Computed values

Calculations on spinel LiO4Ti2 with r2SCAN+D4 yield a spin moment of Ti of 0.20 μB.

With vdW-DF2, we obtain for Na2Ti2As2O (I4/mmm) a spin moment of Ti of 0.39 μB.

With B3LYP, we obtain for CoSnTi (F-43m, no. 216) a spin moment of Ti of 0.35 μB and a spin moment of Co of 1.78 μB.

Calculations on Ti2Ga (P63/mmc) with LAK yield a spin moment of Ti of 1.25 μB.